When Bi on the Sb site (Bi$_{Sb}$) in NbGeSb (P4/nmm) (1 out of 8) is calculated with PET-OMat-S (machine-learned potential), the substitution energy is 0.76 eV.